- tetragonal Ba$_{2}$Pt$_{4}$GeAs$_{3}$ (P$\bar{4}$m2): r²SCAN density 10.7 g/cm³
- rhombohedral intermetallic YPt$_{4}$CuGa$_{2}$ (R$\bar{3}$m): r²SCAN states at the Fermi level 0.35 per eV per atom
- PtAu14Sn (Amm2): r²SCAN plasma frequency 5.16 eV, rms Fermi velocity 7.28 ×10⁵ m/s, resistivity times mean free path 14.7 ×10⁻¹⁶ Ω m², lowest plasma frequency 5.00 eV, highest plasma frequency 5.39 eV, resistivity times mean free path along best axis 14.2 ×10⁻¹⁶ Ω m²
- Y2MgZn2 (P4/mbm): r²SCAN nearest neighbours (Zn–Zn) 2.71 Å, nearest neighbours (Y–Zn) 2.98 Å, nearest neighbours (Mg–Zn) 3.04 Å
- monoclinic CuZrF$_{6}$·4H$_{2}$O (P2$_{1}$/c): r²SCAN+rVV10 electron density of states mass 24 m_e, effective density of conduction states at 300 K 3e+21 per cm³, distance to the next conduction band of its spin 0.00 eV, distance to the conduction bottom of the other spin 2.80 eV, hole mass 5.2 m_e, hole density of states mass 9.4 m_e
- Rb5PuO6 (C2/m): r²SCAN sizes of spin moments (with spin-orbit coupling, Pu) 1.11 μB, net spin moment (with spin-orbit coupling) 0.96 μB per formula unit
- triclinic SbICl$_{4}$ (P1): r²SCAN+rVV10 shifted to the HSE06 gap refractive index at long wavelengths 2.23, electronic permittivity 4.96, birefringence at long wavelengths 1.095, birefringence at 589 nm 0.592, onset of direct absorption at 1 per μm 1.74 eV, calculated onset above band gap 0.00 eV
- monoclinic AgAl$_{5}$Po$_{8}$ (C2): r²SCAN+rVV10 field gradient Vzz (Ag) 1.26 ×10²¹ V/m², field gradient's asymmetry (Ag) 0.46